Relaxed structures from a DFT study of As on Al's site in GaAlSb2 (P-4m2)

They can include metastable forms and reference structures, such as a clean host or a free molecule. Learned potentials proposed many of the starting structures, and made any amorphous part.

A periodic cell (Al11AsGa12Sb24, charge +2), relaxed in r2SCAN+rVV10:
48
Lattice="-4.3383 -8.6766 -6.1288 4.3383 -8.6766 6.1288 -8.6766 4.3383 6.1288" pbc="T T T"
Al -6.528 -6.498 -2.997
Sb -2.166 -13.003 -1.507
Sb -6.531 -8.692 -1.531
Sb -2.182 -8.699 -1.492
Sb -6.533 -4.309 -1.514
Sb -2.174 -4.323 -1.507
Ga -4.343 -13.001 -0.005
Ga -4.4 -8.637 0.015
Ga -8.722 -4.387 -0.002
Ga -4.39 -4.375 0.011
Sb -0.041 -15.177 1.492
Sb -4.311 -10.833 1.496
Sb -0.017 -10.819 1.514
Sb -8.679 -6.526 1.525
Sb -4.348 -6.504 1.548
Sb -8.638 -2.163 1.479
Sb -4.346 -2.18 1.492
Sb -0.044 -2.199 1.492
Sb -0.007 -6.518 1.571
Al -6.495 -10.831 3.032
Al -10.868 -6.528 3.017
Al -2.174 -10.829 3.071
Al -6.522 -6.501 3.073
Al -2.189 -6.513 3.099
As -10.844 -2.174 3.053
Al -6.491 -2.185 3.103
Al -2.196 -2.186 3.067
Sb -6.502 -12.999 4.567
Sb -6.505 -8.68 4.579
Sb -2.165 -8.688 4.628
Sb 2.168 -8.683 4.623
Sb -6.488 -4.349 4.612
Sb -2.168 -4.338 4.607
Sb -6.485 0 4.591
Ga 0 -8.668 6.145
Ga -8.642 -8.625 6.112
Ga -4.369 -8.621 6.117
Ga -8.628 -4.293 6.137
Ga -4.323 -4.328 6.137
Ga -8.625 -0.064 6.136
Ga -4.344 -0.015 6.141
Ga -8.643 4.299 6.11
Sb 0.035 -6.491 7.637
Sb -4.303 -6.491 7.652
Sb -4.34 -2.173 7.655
Al -6.491 -6.482 9.143
Al -2.136 -6.509 9.191
Al -6.489 -2.168 9.214

A periodic cell (Al11AsGa12Sb24), relaxed in r2SCAN+rVV10:
48
Lattice="-4.3383 -8.6766 -6.1288 4.3383 -8.6766 6.1288 -8.6766 4.3383 6.1288" pbc="T T T"
Al -6.499 -6.507 -3.079
As -2.163 -6.501 -3.05
Sb -2.186 -13.024 -1.542
Sb -2.195 -8.78 -1.476
Sb -6.519 -8.666 -1.533
Sb -6.51 -4.337 -1.549
Sb -2.189 -4.221 -1.457
Ga -0.017 -13.007 -0.021
Ga -4.373 -8.69 0.019
Ga -0.011 -8.692 0.009
Ga -8.684 -4.37 -0.031
Ga -4.374 -4.314 0.016
Ga -0.005 -4.302 0.028
Sb -0.048 -15.199 1.442
Sb -8.611 -2.177 1.43
Sb -4.365 -10.861 1.529
Sb -0.024 -10.865 1.529
Sb -8.683 -6.515 1.516
Sb -4.345 -6.501 1.507
Sb 0.001 -6.501 1.5
Sb -4.36 -2.154 1.541
Sb -0.008 -2.139 1.544
Al 2.145 -10.839 3.049
Al -2.165 -6.491 3.041
Al -6.532 -10.852 3.067
Al -2.194 -10.835 3.066
Al -10.85 -6.518 3.052
Al -6.511 -6.505 3.054
Al 2.163 -6.508 3.059
Al -6.529 -2.158 3.086
Al -2.182 -2.161 3.074
Sb -6.522 -13.032 4.583
Sb -6.525 -8.672 4.585
Sb -2.176 -8.653 4.579
Sb 2.15 -8.676 4.58
Sb -6.527 -4.344 4.598
Sb -2.184 -4.336 4.594
Sb -6.534 0.017 4.608
Ga -4.348 -8.655 6.091
Ga -0.012 -8.683 6.119
Ga -4.354 -4.346 6.121
Ga -0.013 -4.339 6.117
Ga -4.351 -0.001 6.119
Sb -4.356 -6.515 7.641
Sb -0.003 -6.511 7.633
Sb -4.35 -2.172 7.635
Al -2.177 -6.514 9.17
Ga -4.354 -4.364 12.217

A periodic cell (Al11AsGa12Sb24, charge +1, atomic moments summing to 0.5 μB), relaxed in r2SCAN+rVV10:
48
Lattice="-4.3383 -8.6766 -6.1288 4.3383 -8.6766 6.1288 -8.6766 4.3383 6.1288" pbc="T T T"
As -2.159 -6.493 -3.051
Al -6.512 -6.497 -3.031
Sb -2.166 -13.001 -1.513
Sb -6.524 -8.674 -1.525
Sb -2.181 -8.733 -1.478
Sb -6.519 -4.317 -1.525
Sb -2.178 -4.253 -1.469
Ga -4.341 -12.999 -0.002
Ga -4.382 -8.655 0.02
Ga -8.698 -4.376 -0.009
Ga -4.381 -4.335 0.022
Sb -0.041 -15.181 1.478
Sb -4.333 -10.837 1.519
Sb -0.01 -10.833 1.532
Sb -8.677 -6.519 1.527
Sb -4.342 -6.495 1.534
Sb 0.005 -6.504 1.544
Sb -8.616 -2.166 1.462
Sb -4.353 -2.157 1.523
Sb -0.022 -2.164 1.529
Al -10.853 -6.514 3.042
Al -6.508 -10.837 3.054
Al -2.178 -10.826 3.074
Al -6.512 -6.497 3.069
Al -2.172 -6.498 3.076
Al 2.182 -6.494 3.082
Al -6.505 -2.165 3.106
Al -2.188 -2.168 3.076
Sb -6.506 -13.009 4.583
Sb -6.509 -8.672 4.587
Sb -2.166 -8.666 4.611
Sb 2.169 -8.665 4.615
Sb -6.5 -4.342 4.612
Sb -2.17 -4.332 4.606
Sb -6.508 0.016 4.609
Ga -0.001 -8.665 6.139
Ga -8.657 -8.638 6.12
Ga -4.354 -8.637 6.111
Ga -8.649 -4.316 6.146
Ga -4.331 -4.336 6.136
Ga -4.347 -0.007 6.138
Ga -8.657 4.311 6.11
Ga -8.651 -0.008 6.156
Sb 0.017 -6.491 7.642
Sb -4.325 -6.501 7.654
Sb -4.342 -2.171 7.652
Al -6.502 -6.475 9.173
Al -2.153 -6.505 9.189

A periodic cell (Al11AsGa12Sb24, charge -2), relaxed in r2SCAN+rVV10:
48
Lattice="-4.3383 -8.6766 -6.1288 4.3383 -8.6766 6.1288 -8.6766 4.3383 6.1288" pbc="T T T"
Al -6.364 -6.553 -3.205
Al -2.178 -10.801 -2.999
Sb -6.508 -4.446 -1.59
Sb -2.176 -13.012 -1.506
Sb -6.507 -8.646 -1.53
Sb -2.106 -8.644 -1.48
Sb -2.148 -4.354 -1.449
Ga -8.773 -4.43 -0.179
Ga -4.33 -8.656 -0.01
Ga -8.658 -8.637 0.03
Ga -0.072 -17.278 0.069
Ga -0.058 -13.134 0.109
Ga -0.003 -8.785 0.086
Ga -4.384 -4.268 0.055
Ga 0.005 -4.216 0.05
Sb -8.108 -2.16 0.906
Sb -4.344 -10.841 1.52
Sb -8.722 -6.455 1.525
Sb -4.339 -6.492 1.525
Sb 0.048 -6.488 1.453
Sb -0.023 -10.926 1.61
Sb -0.011 -2.106 1.611
Sb 0.303 -15.228 1.66
Sb -4.508 -2.172 1.732
Al -6.536 -6.484 3.032
Al -2.111 -6.467 3.002
Al -2.208 -10.87 3.126
Al 2.154 -10.894 3.132
Al -6.528 -10.848 3.053
Al 2.144 -6.524 3.094
Al -2.215 -2.152 3.085
Al -6.99 -2.154 3.337
As -9.609 -2.147 3.3
Sb -6.648 -13.056 4.526
Sb -6.646 -8.654 4.544
Sb -2.168 -8.613 4.545
Sb 2.104 -8.706 4.646
Sb -2.177 -4.335 4.601
Sb -6.526 -4.399 4.667
Sb -6.501 0.086 4.662
Ga -4.437 -8.574 5.959
Ga -4.339 -4.358 6.148
Ga -0.017 -4.353 6.135
Ga -0.073 -8.758 6.207
Sb 0.028 -6.529 7.646
Sb -4.359 -2.171 7.642
Sb -4.385 -6.542 7.652
Al -2.178 -6.531 9.136

A periodic cell (Al11AsGa12Sb24, charge -2, atomic moments summing to 0.9 μB), relaxed in r2SCAN+rVV10:
48
Lattice="-4.3383 -8.6766 -6.1288 4.3383 -8.6766 6.1288 -8.6766 4.3383 6.1288" pbc="T T T"
Al -6.448 -6.464 -3.1
Sb -2.179 -4.668 -1.761
Sb -2.156 -12.986 -1.613
Sb -6.495 -8.661 -1.581
Sb -6.472 -4.306 -1.542
Sb -2.19 -9.047 -1.105
Ga -0.118 -4.296 -0.157
Ga -4.211 -4.26 -0.113
Ga -4.302 -12.96 -0.039
Ga -0.029 -12.947 -0.006
Ga -8.652 -8.657 -0.037
Ga -8.614 -4.24 0.024
Ga -0.058 -17.254 0.068
Ga -4.466 -8.613 0.13
Sb -0.069 -2.191 1.44
Sb -8.643 -6.49 1.473
Sb -4.352 -6.382 1.532
Sb 0.023 -6.377 1.51
Sb -4.36 -2.13 1.487
Sb 0.124 -15.093 1.595
Sb -4.383 -10.84 1.581
Sb 0.064 -10.805 1.571
Sb -8.812 -2.124 1.611
As -10.88 -3.804 2.6
Al -10.88 -6.434 2.928
Al -2.153 -6.47 3.04
Al -2.183 -2.171 3.032
Al -6.552 -2.14 3.012
Al -6.539 -10.856 3.136
Al -2.148 -10.816 3.055
Al -6.519 -6.48 3.074
Al 2.171 -6.524 3.072
Al 2.198 -10.981 3.177
Sb 2.174 -8.709 4.577
Sb -6.498 -8.639 4.615
Sb -2.161 -8.633 4.577
Sb -6.523 -4.295 4.592
Sb -2.18 -4.317 4.609
Sb -6.504 0.017 4.572
Sb -6.515 -13.01 4.675
Ga 0.011 -8.621 6.112
Ga -4.358 -4.317 6.144
Ga -4.312 -8.656 6.156
Ga -8.587 -4.262 6.254
Sb 0.032 -6.448 7.635
Sb -4.341 -6.476 7.675
Sb -4.331 -2.142 7.65
Al -2.144 -6.461 9.196

A periodic cell (Al11AsGa12Sb24, charge -1, atomic moments summing to 0.4 μB), relaxed in r2SCAN+rVV10:
48
Lattice="-4.3383 -8.6766 -6.1288 4.3383 -8.6766 6.1288 -8.6766 4.3383 6.1288" pbc="T T T"
Al -6.511 -6.497 -3.107
As -2.498 -6.505 -2.741
Sb -2.171 -13.037 -1.553
Sb -6.516 -8.661 -1.557
Sb -6.496 -4.341 -1.559
Sb -2.177 -8.869 -1.431
Sb -2.144 -4.115 -1.416
Ga -4.373 -8.72 0.007
Ga -8.649 -4.302 0.005
Ga -4.349 -4.278 0
Sb -0.082 -15.208 1.414
Sb -4.387 -10.877 1.534
Sb 0.005 -10.883 1.539
Sb -8.665 -6.51 1.474
Sb -4.329 -6.5 1.458
Sb 0.01 -6.494 1.479
Sb -8.857 -2.165 1.544
Sb -4.416 -2.134 1.548
Sb 0.011 -2.123 1.567
Al -2.188 -10.848 3.045
Al -10.813 -6.539 3.041
Al -6.495 -6.513 3.024
Al -2.164 -6.496 3.01
Al -2.204 -2.151 3.047
Al -6.641 -2.148 3.025
Al -6.547 -10.865 3.08
Al 2.161 -6.508 3.052
Sb -2.17 -8.657 4.543
Sb -6.497 -13.046 4.591
Sb -6.493 -8.668 4.576
Sb 2.158 -8.673 4.558
Sb -6.533 -4.333 4.555
Sb -2.177 -4.332 4.56
Sb -6.536 0.017 4.575
Ga -8.669 -8.677 6.097
Ga -4.311 -8.722 6.11
Ga -0.012 -8.684 6.093
Ga -4.356 -4.326 6.083
Ga -0.009 -4.343 6.102
Ga -4.353 -0.001 6.089
Ga -8.66 -4.379 6.15
Ga -8.644 0.074 6.172
Sb -4.341 -6.511 7.576
Sb -0.015 -6.516 7.613
Sb -4.353 -2.166 7.622
Al -2.19 -6.504 9.148
Al -6.486 -6.481 9.151
Ga -4.345 -4.37 12.204

A periodic cell (Al11AsGa12Sb24, charge -1, atomic moments summing to 0.4 μB), relaxed in r2SCAN+rVV10:
48
Lattice="-4.3383 -8.6766 -6.1288 4.3383 -8.6766 6.1288 -8.6766 4.3383 6.1288" pbc="T T T"
Al -6.468 -6.525 -3.045
Al -2.16 -10.736 -2.937
Sb -2.147 -8.396 -1.701
Sb -2.151 -12.99 -1.515
Sb -6.478 -8.69 -1.502
Sb -6.548 -4.346 -1.489
Sb -2.11 -4.183 -1.337
Ga -4.208 -8.754 -0.081
Ga -0.105 -8.798 -0.07
Ga -8.633 -8.67 0.043
Ga -4.386 -4.456 0.046
Ga -0.028 -0.086 0.017
Ga -0.019 -13.206 0.076
Ga -8.741 -4.36 0.067
Sb -4.306 -10.89 1.506
Sb 0.016 -10.948 1.511
Sb -4.331 -6.625 1.542
Sb 0.047 -6.622 1.499
Sb -4.339 -2.222 1.511
Sb -8.595 -2.1 1.534
Sb -8.682 -6.517 1.592
Sb 0.044 -2.232 1.561
Sb 0.117 -15.355 1.652
Al -2.123 -6.487 3.024
Al -2.138 -10.877 3.059
Al -6.461 -10.834 3.076
Al -6.484 -6.533 3.104
Al 2.18 -6.471 3.08
Al -6.462 -2.181 3.143
Al -2.158 -2.166 3.057
Sb -2.093 -8.665 4.534
Sb -6.53 -13.016 4.612
Sb 2.181 -8.66 4.577
Sb -6.496 -4.366 4.647
Sb -2.145 -4.335 4.584
Sb -6.446 0.02 4.618
Sb -6.494 -8.698 4.654
Ga 0.028 -8.715 6.119
Ga -4.233 -8.64 6.077
Ga 0.02 -4.393 6.13
Ga -4.292 -4.31 6.138
Ga -8.56 -0.078 6.203
Sb -4.277 -6.475 7.635
Sb 0.042 -6.558 7.656
Sb -4.309 -2.161 7.679
As -6.364 -9.38 8.463
Al -6.463 -6.504 9.16
Al -2.128 -6.492 9.193

A periodic cell (Al11AsGa12Sb24, charge -1, atomic moments summing to 0.5 μB), relaxed in r2SCAN+rVV10 with forces of up to 0.17 eV/Å left:
48
Lattice="-4.3383 -8.6766 -6.1288 4.3383 -8.6766 6.1288 -8.6766 4.3383 6.1288" pbc="T T T"
Al -2.214 -10.946 -3.06
Al -6.521 -6.481 -2.983
Sb -2.195 -4.648 -1.757
Sb -2.12 -13.122 -1.498
Sb -6.546 -8.677 -1.506
Sb -6.467 -4.292 -1.497
Sb -2.231 -8.858 -1.386
Ga -4.199 -4.264 -0.084
Ga -0.144 -4.308 -0.124
Ga -4.312 -12.988 0
Ga -8.716 -8.603 0.027
Ga -4.431 -8.626 0.078
Ga -8.617 -4.164 0.055
Sb -4.332 -10.831 1.546
Sb 0.035 -10.811 1.505
Sb -8.692 -6.416 1.533
Sb -4.343 -6.417 1.513
Sb -0.006 -6.431 1.487
Sb -0.042 -2.212 1.496
Sb -4.356 -2.14 1.515
Sb -0.031 -15.19 1.558
Sb -8.799 -2.023 1.632
As -11.006 -3.699 2.261
Al -2.16 -6.487 3.045
Al -6.536 -2.108 3.046
Al 2.181 -10.989 3.122
Al -6.507 -10.826 3.088
Al -2.134 -10.83 3.059
Al 2.148 -6.582 3.058
Al -6.512 -6.454 3.059
Al -2.187 -2.16 3.058
Sb -6.48 -12.966 4.648
Sb 2.141 -8.761 4.566
Sb -6.432 -8.627 4.585
Sb -2.129 -8.645 4.582
Sb -6.489 -4.281 4.587
Sb -2.155 -4.324 4.605
Sb -6.536 0.041 4.612
Ga 4.284 -8.675 6.124
Ga -8.576 -8.638 6.128
Ga -4.271 -8.597 6.149
Ga 0.019 -8.643 6.146
Ga -8.637 -4.278 6.14
Ga -4.327 -4.273 6.141
Sb 0.025 -6.467 7.668
Sb -4.33 -6.43 7.672
Sb -4.338 -2.112 7.668
Al -2.155 -6.454 9.22

A periodic cell (Al11AsGa12Sb24, charge -1, atomic moments summing to 0.4 μB), relaxed in r2SCAN+rVV10:
48
Lattice="-4.3383 -8.6766 -6.1288 4.3383 -8.6766 6.1288 -8.6766 4.3383 6.1288" pbc="T T T"
Ga -4.396 -8.581 -6.023
Al -6.408 -6.545 -3.146
Al -2.179 -10.839 -3.004
Sb -2.271 -8.601 -1.602
Sb -2.18 -13.041 -1.517
Sb -6.546 -8.677 -1.527
Sb -6.56 -4.396 -1.545
Sb -2.148 -4.274 -1.529
Ga -4.378 -8.77 0
Ga -0.132 -8.736 -0.035
Ga -8.691 -8.629 0.003
Ga -8.767 -4.386 -0.044
Ga -4.385 -4.443 -0.016
Ga 0.006 -4.245 0.028
Ga -0.055 -13.155 0.104
Sb -8.558 -2.104 1.33
Sb -0.031 -10.886 1.51
Sb -4.369 -6.588 1.526
Sb -0.025 -6.51 1.456
Sb -4.306 -2.231 1.49
Sb -4.375 -10.914 1.552
Sb -8.713 -6.489 1.552
Sb 0.011 -2.126 1.578
Sb 0.273 -15.205 1.721
Al -2.169 -6.506 3.029
Al 2.123 -6.513 3.042
Al -6.506 -2.142 3.048
Al -6.542 -10.852 3.081
Al -2.185 -10.888 3.071
Al -6.534 -6.491 3.067
Al -2.169 -2.178 3.081
As -9.38 -2.006 3.813
Sb -6.617 -13.028 4.599
Sb -6.598 -8.661 4.595
Sb -2.175 -8.684 4.56
Sb 2.158 -8.679 4.607
Sb -2.196 -4.357 4.598
Sb -6.571 -4.326 4.601
Sb -6.507 0.031 4.597
Ga -4.383 -8.565 6.028
Ga -0.023 -8.717 6.119
Ga -0.019 -4.383 6.124
Ga -4.381 -4.299 6.11
Sb 0.025 -6.55 7.647
Sb -4.332 -6.47 7.628
Sb -4.362 -2.141 7.64
Al -6.518 -6.475 9.139
Al -2.156 -6.498 9.181

A periodic cell (Al11AsGa12Sb24, charge -2), relaxed in r2SCAN+rVV10:
48
Lattice="-4.3383 -8.6766 -6.1288 4.3383 -8.6766 6.1288 -8.6766 4.3383 6.1288" pbc="T T T"
Ga -4.4 -8.597 -5.975
Al -6.389 -6.579 -3.12
Al -2.204 -10.777 -2.913
Sb -2.339 -8.456 -1.673
Sb -2.136 -4.274 -1.574
Sb -2.188 -13.028 -1.502
Sb -6.532 -8.696 -1.476
Sb -6.542 -4.422 -1.537
Ga -0.201 -8.685 -0.112
Ga -8.772 -4.409 -0.058
Ga -4.321 -8.927 -0.008
Ga -8.685 -8.571 0.023
Ga -4.353 -4.523 -0.019
Ga 0.008 -4.22 0.015
Ga -0.052 -13.144 0.113
Sb -8.532 -2.104 1.256
Sb -0.026 -6.491 1.439
Sb -0.051 -10.841 1.479
Sb -4.376 -6.682 1.511
Sb -4.312 -2.29 1.49
Sb -4.412 -10.996 1.629
Sb -8.739 -6.464 1.605
Sb 0.005 -2.136 1.619
Sb 0.295 -15.194 1.74
Al -2.175 -6.499 3.004
Al 2.11 -6.492 3.046
Al -6.52 -2.105 3.042
Al -6.588 -10.877 3.116
Al -2.181 -10.915 3.077
Al -6.523 -6.474 3.059
Al -2.19 -2.177 3.102
As -9.202 -1.835 3.724
Sb -2.149 -8.68 4.53
Sb -6.649 -13.06 4.617
Sb -6.599 -8.654 4.587
Sb 2.167 -8.665 4.614
Sb -2.208 -4.368 4.609
Sb -6.578 -4.301 4.59
Sb -6.482 0.049 4.607
Ga -4.359 -8.557 5.985
Ga -0.017 -8.765 6.124
Ga -0.028 -4.425 6.147
Ga -4.398 -4.29 6.118
Sb -4.343 -6.477 7.617
Sb -4.376 -2.119 7.638
Sb 0.037 -6.6 7.659
Al -6.536 -6.453 9.132
Al -2.163 -6.504 9.171

A periodic cell (Al23AsGa24Sb48, charge +2), relaxed in r2SCAN+rVV10:
96
Lattice="8.6766 0 -12.2576 4.3383 13.0149 -6.1288 8.6766 4.3383 12.2576" pbc="T T T"
Sb 10.842 8.676 -13.792
Sb 10.817 13.002 -13.783
Sb 15.185 12.989 -13.74
Ga 8.704 4.391 -12.28
Ga 13.009 8.694 -12.282
Ga 12.951 13.049 -12.242
Sb 8.643 2.168 -10.773
Sb 8.659 6.53 -10.744
Sb 13.037 6.532 -10.743
Sb 8.674 10.842 -10.739
Sb 13.025 10.854 -10.746
Sb 17.36 15.188 -10.699
Al 10.847 6.522 -9.255
As 10.843 2.173 -9.195
Al 10.84 10.841 -9.203
Al 15.185 10.855 -9.196
Al 15.182 15.183 -9.17
Al 6.49 2.17 -9.144
Sb 6.481 4.354 -7.655
Sb 6.497 8.676 -7.661
Sb 10.85 8.657 -7.653
Sb 15.19 8.684 -7.662
Sb 6.504 13.011 -7.687
Sb 10.847 4.375 -7.612
Sb 10.844 13.014 -7.641
Sb 15.182 13.011 -7.647
Ga 8.664 8.659 -6.15
Ga 8.643 12.954 -6.154
Ga 8.614 4.309 -6.114
Ga 13.078 4.306 -6.114
Ga 13.027 8.674 -6.142
Ga 4.37 12.956 -6.144
Ga 13.017 13.001 -6.122
Ga 17.35 13.011 -6.127
Sb 4.329 2.169 -4.617
Sb 8.67 2.171 -4.575
Sb 4.337 6.507 -4.609
Sb 8.688 6.499 -4.613
Sb 13.002 6.503 -4.623
Sb 4.314 10.82 -4.607
Sb 8.692 10.82 -4.611
Sb 13.025 10.83 -4.606
Sb 17.347 10.843 -4.615
Sb 12.988 15.179 -4.619
Sb 17.326 15.177 -4.609
Al 6.479 2.168 -3.059
Al 6.5 6.51 -3.071
Al 10.849 6.496 -3.063
Al 15.185 6.495 -3.081
Al 6.503 10.834 -3.121
Al 10.861 10.829 -3.068
Al 15.196 10.835 -3.059
Al 19.516 10.859 -3.085
Al 15.159 15.181 -3.064
Al 19.495 15.177 -3.072
Al 10.859 15.181 -3.017
Sb 2.168 4.343 -1.555
Sb 6.507 4.335 -1.514
Sb 10.847 4.339 -1.513
Sb 15.187 4.354 -1.505
Sb 6.515 8.695 -1.527
Sb 10.856 8.667 -1.528
Sb 15.186 8.653 -1.521
Sb 10.865 12.996 -1.526
Sb 15.181 13.011 -1.532
Ga 8.678 4.341 0.007
Ga 13.015 4.329 0.01
Ga 4.308 4.394 -0.024
Ga 8.689 8.674 -0.013
Ga 13.021 8.678 -0.001
Ga 8.737 13.045 0.024
Ga 13.03 13.012 0.005
Ga 17.351 13.031 -0.022
Sb 4.368 2.168 1.483
Sb 8.698 6.512 1.517
Sb 13.039 6.507 1.51
Sb 8.663 10.845 1.503
Sb 13.005 10.844 1.516
Sb 13.01 15.181 1.515
Al 15.18 15.169 3.045
Al 6.531 6.523 3.056
Al 10.867 6.51 3.063
Al 10.838 10.855 3.052
Al 15.169 10.853 3.055
Al 10.87 15.189 3.087
Sb 10.84 4.339 4.594
Sb 6.53 4.355 4.596
Sb 10.838 8.683 4.589
Sb 10.836 13.012 4.603
Ga 8.691 4.336 6.132
Ga 12.99 4.334 6.133
Ga 8.681 8.68 6.119
Ga 12.988 8.681 6.13
Ga 13.005 12.997 6.113
Sb 8.67 6.51 7.636
Al 10.837 6.509 9.169

A periodic cell (Al23AsGa24Sb48), relaxed in r2SCAN+rVV10:
96
Lattice="8.6766 0 -12.2576 4.3383 13.0149 -6.1288 8.6766 4.3383 12.2576" pbc="T T T"
Al 10.85 10.846 -15.321
Sb 10.847 8.675 -13.784
Sb 10.853 13.017 -13.782
Sb 15.178 12.917 -13.708
Ga 8.679 8.677 -12.262
Ga 13.015 8.678 -12.257
Ga 8.681 13.011 -12.26
Ga 12.998 13.008 -12.229
Sb 8.595 2.17 -10.812
Sb 8.679 6.512 -10.733
Sb 13.01 6.509 -10.733
Sb 8.675 10.843 -10.737
Sb 13.009 10.834 -10.719
Sb 17.348 15.185 -10.729
As 10.847 2.174 -9.189
Al 6.507 6.509 -9.195
Al 10.844 6.53 -9.194
Al 10.841 10.846 -9.19
Al 15.181 10.85 -9.182
Sb 6.509 4.339 -7.654
Sb 6.508 8.678 -7.656
Sb 6.51 13.015 -7.662
Sb 10.853 13.014 -7.659
Sb 10.842 4.436 -7.575
Sb 10.845 8.689 -7.645
Sb 15.183 8.678 -7.645
Sb 15.183 13.021 -7.644
Ga 4.342 4.337 -6.127
Ga 8.656 4.351 -6.104
Ga 13.028 4.35 -6.103
Ga 4.341 8.678 -6.13
Ga 8.675 8.676 -6.128
Ga 13.014 8.676 -6.122
Ga 8.682 12.999 -6.148
Ga 13.012 13.021 -6.122
Ga 17.356 13.016 -6.127
Sb 4.341 2.167 -4.609
Sb 8.671 2.174 -4.597
Sb 4.34 6.509 -4.609
Sb 8.675 6.521 -4.588
Sb 13.021 6.518 -4.584
Sb 4.34 10.847 -4.607
Sb 8.679 10.847 -4.604
Sb 17.347 10.848 -4.605
Sb 13.006 10.851 -4.607
Sb 13.021 15.188 -4.595
Sb 17.358 15.183 -4.602
Al 6.502 2.171 -3.06
Al 10.843 2.174 -3.057
Al 6.506 6.516 -3.062
Al 10.846 6.511 -3.053
Al 15.19 6.517 -3.052
Al 6.508 10.828 -3.071
Al 10.844 10.85 -3.058
Al 15.174 10.857 -3.072
Al 15.193 15.188 -3.06
Sb 2.171 4.343 -1.533
Sb 6.522 4.346 -1.534
Sb 10.846 4.341 -1.515
Sb 15.175 4.335 -1.533
Sb 6.508 8.675 -1.517
Sb 10.845 8.681 -1.516
Sb 15.178 8.693 -1.53
Sb 10.835 13.02 -1.518
Sb 15.183 13.019 -1.523
Ga 8.677 4.34 0.011
Ga 13.018 4.338 0.006
Ga 4.348 4.363 -0.025
Ga 8.676 8.68 0.009
Ga 13.016 8.675 0.007
Ga 17.352 8.702 -0.02
Ga 8.681 13.007 0.025
Ga 13.012 13.012 -0.001
Sb 4.427 2.174 1.445
Sb 8.668 6.511 1.531
Sb 13.005 6.506 1.53
Sb 8.681 10.84 1.547
Sb 13.012 10.846 1.526
Sb 13.01 15.179 1.521
Al 6.515 2.176 3.075
Al 6.501 6.512 3.069
Al 10.837 6.509 3.069
Al 15.176 6.508 3.067
Al 10.852 10.84 3.078
Al 10.841 15.181 3.061
Al 15.182 15.182 3.059
Sb 6.504 4.345 4.613
Sb 10.846 4.341 4.61
Sb 10.848 8.673 4.614
Sb 10.847 13.016 4.607
Ga 8.677 4.337 6.133
Ga 8.678 8.676 6.134
Ga 13.012 17.334 6.105
Sb 8.674 6.507 7.655
Al 10.848 6.509 9.186
Al 10.845 10.85 9.184

A periodic cell (Al23AsGa24Sb48, charge +1, atomic moments summing to 0.5 μB), relaxed in r2SCAN+rVV10:
96
Lattice="8.6766 0 -12.2576 4.3383 13.0149 -6.1288 8.6766 4.3383 12.2576" pbc="T T T"
Sb 10.846 8.672 -13.785
Sb 10.829 13.005 -13.781
Sb 15.18 12.949 -13.727
Ga 8.691 4.372 -12.278
Ga 13.015 8.684 -12.269
Ga 12.972 13.027 -12.24
Sb 8.617 2.167 -10.789
Sb 8.668 6.518 -10.741
Sb 13.023 6.517 -10.742
Sb 8.676 10.843 -10.739
Sb 13.013 10.844 -10.736
Sb 17.355 15.187 -10.712
Al 6.494 2.167 -9.164
As 10.846 2.174 -9.19
Al 10.845 6.526 -9.227
Al 10.84 10.84 -9.197
Al 15.182 10.847 -9.194
Al 15.178 15.183 -9.18
Sb 6.492 4.346 -7.656
Sb 6.507 8.676 -7.655
Sb 10.847 8.672 -7.651
Sb 15.184 8.678 -7.652
Sb 6.508 13.009 -7.674
Sb 10.847 13.008 -7.652
Sb 10.838 4.409 -7.597
Sb 15.181 13.01 -7.649
Ga 8.662 12.977 -6.151
Ga 8.631 4.328 -6.111
Ga 13.044 4.326 -6.111
Ga 8.674 8.667 -6.137
Ga 13.018 8.671 -6.131
Ga 4.355 12.976 -6.147
Ga 13.013 13.01 -6.125
Ga 17.351 13.011 -6.128
Sb 4.335 2.165 -4.61
Sb 8.665 2.171 -4.589
Sb 4.34 6.504 -4.612
Sb 8.678 6.507 -4.603
Sb 13.015 6.506 -4.603
Sb 4.328 10.833 -4.609
Sb 8.683 10.835 -4.609
Sb 13.015 10.839 -4.609
Sb 17.349 10.841 -4.612
Sb 13.005 15.18 -4.604
Sb 17.348 15.181 -4.608
Al 6.491 2.167 -3.057
Al 6.502 6.512 -3.068
Al 10.846 6.503 -3.061
Al 15.188 6.503 -3.062
Al 6.505 10.829 -3.096
Al 10.851 10.836 -3.066
Al 15.185 10.846 -3.068
Al 15.179 15.18 -3.065
Al 19.513 15.177 -3.067
Al 10.853 15.184 -3.035
Sb 2.168 4.343 -1.548
Sb 6.511 4.341 -1.526
Sb 10.844 4.339 -1.518
Sb 15.184 4.338 -1.518
Sb 6.512 8.682 -1.524
Sb 10.849 8.672 -1.521
Sb 15.185 8.675 -1.526
Sb 10.851 13.005 -1.524
Sb 15.181 13.012 -1.527
Ga 8.675 4.335 0.006
Ga 13.015 4.334 0.005
Ga 4.325 4.375 -0.028
Ga 8.68 8.674 -0.001
Ga 13.02 8.672 0.001
Ga 8.708 13.029 0.021
Ga 13.021 13.01 0.003
Ga 17.354 13.022 -0.012
Ga 17.338 17.348 0.002
Sb 4.398 2.169 1.46
Sb 8.68 6.506 1.522
Sb 13.021 6.505 1.523
Sb 8.674 10.843 1.521
Sb 13.01 10.84 1.52
Sb 13.013 15.181 1.517
Al 6.513 6.514 3.062
Al 10.849 6.508 3.066
Al 10.845 10.848 3.064
Al 15.177 10.851 3.059
Al 10.857 15.181 3.074
Al 15.183 15.172 3.052
Sb 6.514 4.348 4.607
Sb 10.842 4.336 4.598
Sb 10.844 8.677 4.6
Sb 10.841 13.012 4.608
Ga 8.684 4.337 6.132
Ga 8.679 8.673 6.125
Ga 13.003 8.673 6.13
Ga 13.014 13.005 6.12
Sb 8.672 6.507 7.649
Al 10.842 6.506 9.181
Al 10.845 10.854 9.176
